Q: What does DD-PBE0 on HSE06 geometries give for Zn on Si's site next to Zn on Si's site in diamond cubic Si [Fd-3m] (charge 0, spin 1, about D3d symmetry, nucleus: Si with 4 Si at 2.36 Å, 2.36 Å from the atom with the most spin, mean of 6 alike) (remark: the ground state is unsure; probably depends on the cell's size; the isotropic part lacks core polarization)?
A: The ²⁹Si isotropic hyperfine coupling constant is 0.53 MHz and the anisotropic ²⁹Si hyperfine constant b (A∥ = a + 2b) is -0.58 MHz.

Q: What does HSE give for Fe on Si's site in 4H-SiC [P63mc] (4H polytype, charge +1, spin 3/2, on the hexagonal site of Si, about C3v symmetry, nucleus: Si with 4 C at 1.87 to 1.91 Å, 3.09 Å from the atom with the most spin, mean of 6 alike) (remark: the ground state is unsure; the isotropic part lacks core polarization)?
A: The ²⁹Si isotropic hyperfine coupling constant is -9.90 MHz and the anisotropic ²⁹Si hyperfine constant b (A∥ = a + 2b) is -0.67 MHz.

Task: estimate the DD-PBE0 on HSE06 geometries result for P_Si-O_i in beta-trisilicon tetranitride (charge 0, spin 1/2, about Cs symmetry, nucleus: Si with 4 N at 1.73 to 1.74 Å, 3.35 Å from the atom with the most spin, mean of 2 alike) (remark: the isotropic part lacks core polarization).
Answer: ²⁹Si isotropic hyperfine coupling constant 2.44 MHz and anisotropic ²⁹Si hyperfine constant b (A∥ = a + 2b) -0.60 MHz

Task: estimate the DD-PBE0 on HSE06 geometries result for B_Si-Mg_Si in alpha-quartz silicon dioxide [P3_221, trigonal] (charge 0, spin 1/2, about C1 symmetry, nucleus: Si with 4 O at 1.60 to 1.61 Å, 3.59 Å from the atom with the most spin) (remark: the isotropic part lacks core polarization).
Answer: ²⁹Si isotropic hyperfine coupling constant 0.23 MHz and anisotropic ²⁹Si hyperfine constant b (A∥ = a + 2b) -0.30 MHz

Q: What does HSE give for a vacancy of Si next to interstitial H in zinc-blende SiGe [F-43m] (an ordered alloy, charge -1, spin 1, about C3v symmetry, nucleus: Si with 4 Ge at 2.40 to 2.43 Å, 2.43 Å from the atom with the most spin, mean of 6 alike) (remark: the isotropic part lacks core polarization)?
A: The ²⁹Si isotropic hyperfine coupling constant is -14.2 MHz and the anisotropic ²⁹Si hyperfine constant b (A∥ = a + 2b) is -3.04 MHz.

Task: estimate the PBEsol on HSE06 geometries result for B on Si's site in Si2N2O [Cmc21] (charge +1, spin 1, about C1 symmetry, nucleus: Si with 1 O at 1.60 Å and 3 N at 1.70 to 1.82 Å, 1.82 Å from the atom with the most spin) (remark: the isotropic part lacks core polarization).
Answer: ²⁹Si isotropic hyperfine coupling constant 10.1 MHz and anisotropic ²⁹Si hyperfine constant b (A∥ = a + 2b) 0.16 MHz